Simulation summary

- orthorhombic KNp2Te6 [Immm], +3% (001) biaxial strain, out-of-plane dimension fixed: HSE calculated bandgap 0.0 eV
- tetragonal Ti8Pb [I4/mmm]: HSE calculated bandgap 0.0 eV
- SrFeAlSe4 [P4/nbm], at 2 GPa: GGA-PBEsol calculated bandgap 0.0 eV
- trigonal LaAgSeSO8 [P3m1], ε_biax = +2.4% in the (0001) plane: GGA-PBEsol calculated bandgap 2.4 eV
- AgRu2Al3In [Amm2], +2.4% biaxial strain in the (001) plane: HSE calculated bandgap 0.0 eV
- cubic Nb6GaSn [Pm-3]: r²SCAN calculated bandgap 0.0 eV
- orthorhombic PbMn2STe2 [Imm2]: evGW0@r²SCAN (remark: not the ground state) calculated bandgap 1.3 eV
- V3Al [Pm-3n], +1.5% biaxial strain in the (001) plane: r²SCAN calculated bandgap 0.0 eV; vs observed: unstrained V3Al (A15, Pm-3n): band gap = 0 eV (a metal, no gap)
- MnNbS4 [P2/m], on the lattice of NbWS4: DFT-LDA calculated bandgap 0.0 eV
- monoclinic HfZr2CrC4 [C2/m]: GGA-PBEsol calculated bandgap 0.0 eV
- rhombohedral Cd2Zn3Se3Te2 [R3m], lattice parameters set to Hg2Zn3Se3Te2 values: GW (G0W0@r²SCAN) calculated bandgap 1.0 eV
- Zr2N2Te [Immm], +3% biaxial strain in the (001) plane, other dimensions held: HSE calculated bandgap 0.8 eV
- orthorhombic Nb5Bi [Cmmm]: r²SCAN calculated bandgap 0.0 eV
- Al4B2N2As3P [P1]: evGW0@r²SCAN calculated bandgap 1.1 eV
- tetragonal CaLaNi4As4 [P4/mmm]: HSE12 calculated bandgap 0.0 eV
- rhombohedral Cu4Al [R-3m], +5.4% [0001]/[11-20] shear strain: GGA-PBEsol calculated bandgap 0.0 eV